{"compound": "SnZrO4", "space_group": "#12", "method": "LDA", "remark": "doubtful: it includes the strain energy of another functional's geometry", "mixing energy relative to SnO2 and ZrO2 in the C2/m structure [meV atom⁻¹]": -16.86}